According to r2SCAN meta-GGA, the As–P complex (As$_\text{Te}$–P$_\text{Te}$) in zinc blende cadmium telluride (net charge +2 e) has a net atomic charge from Bader analysis for one Te atom 5.8 Å from the center of the defect of -0.58 e, a net atomic charge from Bader analysis for one Cd atom 5.8 Å from the center of the defect of 0.57 e and a net atomic charge from Bader analysis for one Te atom 6.4 Å from the center of the defect of -0.58 e.